B2 HfRu (Pm-3m) | DFT-r2SCAN | near-Fermi-level density of states (DOS, window half-width ≈ 0.2 eV) 0.182 states/eV per atom | average vF 7.851 10⁵ m/s | arithmetic mean of the Voigt and Reuss shear moduli 109.4 GPa | E_VRH 280.0 GPa | C11 414.7 GPa | C12 110.4 GPa
CmS2 (Fm-3m) | PBEsol+U | near-Fermi-level density of states (DOS, window half-width ≈ 0.2 eV) 0.779 states/eV per atom | average vF 4.005 10⁵ m/s | near-EF spin polarization 1.28 % | highest spin magnetic moment among all atomic sites 6.774 μ_B
Zr₂PdAu₃Al₂ (No. 156) | DFT-HSE06 | near-Fermi-level density of states (DOS, window half-width ≈ 0.2 eV) 0.347 states/eV per atom
Ti₄VIn₃ (No. 139), +2% uniaxial deformation along [100] | DFT-r2SCAN | near-Fermi-level density of states (DOS, window half-width ≈ 0.2 eV) 0.567 states/eV per atom | E(ε) − E(0) 2.191 meV per atom | uniaxial stress (+ tensile, − compressive) 2.011 GPa
IrPt₆Ag₃ (No. 156) | DFT-r2SCAN (remark: doubtful) | near-Fermi-level density of states (DOS, window half-width ≈ 0.2 eV) 0.948 states/eV per atom
La₂Sc₄P₂S (No. 8) | DFT-r2SCAN | near-Fermi-level density of states (DOS, window half-width ≈ 0.2 eV) 0.866 states/eV per atom
ZrAu₄ (No. 87), (001) biaxial strain, ε = -1% | HSEsol+SOC | near-Fermi-level density of states (DOS, window half-width ≈ 0.2 eV) 0.271 states/eV per atom | E(ε) − E(0) 1.464 meV per atom | direction-averaged in-plane stress σip (positive for tension) -1.284 GPa
Ta2CrMn3 (R-3m), spins 120° order | AM05 (remark: doubtful) | near-Fermi-level density of states (DOS, window half-width ≈ 0.2 eV) 1.732 states/eV per atom
NbSn₂Se₆ (No. 12), 1.5 GPa | rev-vdW-DF2 | near-Fermi-level density of states (DOS, window half-width ≈ 0.2 eV) 0.300 states/eV per atom
Nb5Mo4Fe (P4/mmm) | DFT-PBEsol | near-Fermi-level density of states (DOS, window half-width ≈ 0.2 eV) 0.686 states/eV per atom | near-EF spin polarization 8.56 % | highest spin magnetic moment among all atomic sites 1.142 μ_B
Hf4Si2GeZn (P-6m2) | DFT-r2SCAN | near-Fermi-level density of states (DOS, window half-width ≈ 0.2 eV) 0.529 states/eV per atom
NiS2 (P63mc), -1.2% uniaxial strain along [11-20] | HSE06+D3(BJ) | near-Fermi-level density of states (DOS, window half-width ≈ 0.2 eV) 0.201 states/eV per atom
RuCu₃Al₃ (No. 160) | DFT-PBEsol | near-Fermi-level density of states (DOS, window half-width ≈ 0.2 eV) 0.508 states/eV per atom
AsTe (No. 225), +0.5% uniaxial deformation along [001] | DFT-r2SCAN | near-Fermi-level density of states (DOS, window half-width ≈ 0.2 eV) 0.482 states/eV per atom | average vF 15.86 10⁵ m/s | E(ε) − E(0) 0.229 meV per atom | uniaxial stress (+ tensile, − compressive) 0.624 GPa
Sc₄Co₃ (No. 166), in the Sc₄Ir₃ lattice | AM05 | near-Fermi-level density of states (DOS, window half-width ≈ 0.2 eV) 0.726 states/eV per atom
ThFe₂Si₂ (No. 139), -2.4% uniaxial deformation along [100] | DFT-r2SCAN | near-Fermi-level density of states (DOS, window half-width ≈ 0.2 eV) 0.608 states/eV per atom | E(ε) − E(0) 6.134 meV per atom | uniaxial stress (+ tensile, − compressive) -5.234 GPa